Calculated properties

hexagonal Al9Mg2Nb2Sc2Zr4 (space group P-6m2) by r2SCAN (remark: the magnetic order is undecided) -> net moment 0.03 μB per atom
tetragonal Ir3NaSi3Y (space group P4/nmm) by r2SCAN -> net moment 0.00 μB per atom
CdSiF6 (space group R-3) by r2SCAN -> net moment 0.00 μB per atom
rhombohedral AlB2GaO6 (space group R-3) by r2SCAN -> net moment 0.00 μB per atom
tetragonal potassium tetrasilicate (space group I-4) by r2SCAN -> net moment 0.00 μB per atom
cubic CaH3Rh (space group Pm-3m) by r2SCAN -> net moment 0.00 μB per atom
tetragonal Al5Fe10Ga (space group I422) by r2SCAN (remark: the magnetic order is undecided) -> net moment 1.49 μB per atom
tetragonal Cs3F3GeO2 (space group I4cm) by HSE06 -> net moment 0.00 μB per atom